| compound | method | remark | result |
|---|---|---|---|
| CaMg2Sb2 (10-11)/MgO (100) interface | r2SCAN+rVV10 | - | work of separation W_sep 0.49 J/m²; d_min (film–substrate) 2.02 Å; interface dipole barrier 0.44 eV |
| NbRu (110)/Ta2N (11-2-1) interface | r2SCAN+rVV10 | - | work of separation W_sep 4.54 J/m²; d_min (film–substrate) 2.16 Å; junction contact potential 0.25 eV |
| LaPd3 in contact with Si (111) | r2SCAN with HSE06 band edges | this method failed its lab check | electron Schottky barrier 0.61 eV; hole Schottky barrier 0.51 eV |
| hexagonal ZnS (0001)A [4H polytype] contacted by Ga (001) | r2SCAN+rVV10 with HSE06 band edges | this method failed a lab check: a barrier's change between two metals on one substrate | electron Schottky barrier 1.73 eV; hole Schottky barrier 1.72 eV |
| cubic CdS (110)/Bi2Sn2O7 (110) interface | r2SCAN+rVV10 | - | work of separation W_sep 0.61 J/m²; d_min (film–substrate) 2.27 Å; interface dipole barrier 0.42 eV |
| TiSb2 in contact with SiGe (110) | r²SCAN | - | interface energy per unit area 0.96 J/m² |
| RuB2 (100)/TiSi2 (010) (Cmcm) interface | r2SCAN+rVV10 | - | work of separation W_sep 3.43 J/m²; d_min (film–substrate) 2.03 Å; junction contact potential 1.26 eV |
| Ta5B6 in contact with SiGe (001) | r2SCAN with HSE06 band edges | this method failed its lab check | electron Schottky barrier 0.66 eV; hole Schottky barrier 0.38 eV |